| crystal | space group | system | theory | remark | result |
|---|---|---|---|---|---|
| vapor-phase ligand metathesis of Ir(CH₂CHCH₂)(CO)₃ with Si₂H₆ giving IrH(CO)₃ and CH₂CHCH₂SiH₂SiH₃ | - | - | ωB97X-D3(BJ) | - | Ir-H distance (new bond, first product) 1.65 Å; Ir–H Mayer bond order in the first product (new bond) 0.78; net atomic charge of Ir in the first product by Hirshfeld partitioning -0.10 e; d(Si–C) of the new bond in the second product 1.89 Å; Mayer bond order between the newly bonded Si and C atoms in the second product 1.04; net charge on the second product's reaction-site silicon from Hirshfeld population analysis 0.23 e |
| slab model of the orthorhombic Pbcn Hf₀.₅Zr₀.₅O₂ (110) surface (free-standing, 6 cation layers) | - | hkl relative to a 5.0 Å × 5.7 Å × 5.2 Å cell, alternating Hf and Zr cation planes, unpassivated | r²SCAN+rVV10 | not checked against measurements | average bond length in cation layer 1 from the surface (averaged over both surfaces) 2.063 Å; average bond length in cation layer 2 from the surface (averaged over both surfaces) 2.087 Å; average bond length in cation layer 3 from the surface (averaged over both surfaces) 2.089 Å |
| gaseous Ni(OH) | - | name: hydroxonickel | CCSD(T)//ωB97X-D3(BJ) | not checked against measurements; spin-contaminated | IP_vert 8.49 eV; first adiabatic ionization energy 8.35 eV; vertical electron affinity 1.10 eV |
| the gas-phase dissociative electron attachment e⁻ + Bi(OH) → Bi⁻ + OH | - | - | B2GP-PLYP-D3(BJ)//ωB97X-D3(BJ) | not checked against measurements | thermodynamic energy threshold E_thr at 0 K 1.71 eV |
| amorphous SiO₂ surface bearing 4.1 OH groups per nm² | - | reaction O-H* + O-Hf(OMe)3* → (O)2Hf(OMe)2* + MeOH (later ligand exchange; following O-H* + Hf(OMe)4 → O-Hf(OMe)3* + MeOH; the grafted Hf is bonded to one O and two OH of the surface), slab model with a 1.45 nm² lateral cell | transition-state theory on RPBE//r²SCAN+rVV10 | r2SCAN+rVV10 missed its lab check on barriers; one patch of a glass that a learned potential made; the products lie above the transition state | common logarithm of the reaction rate constant over the barrier (s⁻¹) at T = 100 °C 9.1; common logarithm of the reaction rate constant over the barrier (s⁻¹) at T = 200 °C 9.8; common logarithm of the reaction rate constant over the barrier (s⁻¹) at T = 300 °C 10.3; common logarithm of the reaction rate constant over the barrier (s⁻¹) at T = 400 °C 10.6 |
| indium phosphide (InP) | - | I-on-P substitution, defect charge of +2 | HSE06 hybrid DFT | - | isotropic on-site force constant of I 3.8 eV/Å² |
| deposition of NiSi₂(s) from Ni(PF₃)₄(g) and 2 SiH₄(g), releasing 4 PF₃(g) and 4 H₂(g) | - | - | ωB97M-V with measured sublimation enthalpies and rev-vdW-DF2's formation energy of the solid | this method missed its lab check | ΔH_r at 298 K -0.34 eV |
| ruthenium aluminide (RuAl) | Pm3̄m | Sb-on-Al substitution | DFT (PBEsol) | not checked against measurements | formation energy relative to the most stable Sb site in the extreme Ru-rich limit, where a native defect has zero formation energy 0.00 eV; formation energy relative to the most stable Sb site in the extreme Al-rich limit, where a native defect has zero formation energy 0.00 eV; E_f − E_f,min for Sb sites at mid-range chemical potentials 0.00 eV |